Compound, Functional, Thermodynamic trap depth for the first electron [eV], E_rel (first electron) [eV]
fourfold vacancy beside La in polar HfO2 at Δμ(O) = −4.15 eV, "VASP (PBEsol, Makov-Payne)", 1.50, 1.15